SevenNet-0 (machine-learned potential) run on In₄BiSb₃O₈ in R3̄m, rhombohedral finished: volume = 16.8 A^3/atom
DFT (PBEsol) run on Al6AsP5 in Cm finished: volume = 20.9 A^3/atom
MACE-MPA-0+D3(BJ) (machine-learned potential) run on CdHg11S12 in Pm finished: volume = 26.0 A^3/atom
r2SCAN meta-GGA run on copper(III) oxide in Fdd2, orthorhombic finished: volume = 9.8 A^3/atom